According to revPBE, a (11$\bar{2}$0) slab of Y$_{2}$CH$_{2}$ in P$\bar{3}$m1 (7.3 Å film) has an ionisation energy of 2.22 eV.
At the DFT-PBEsol level, the (100) surface of β-Ga2O3 in C2/m (11.9 Å film) shows an ionisation energy of 7.07 eV.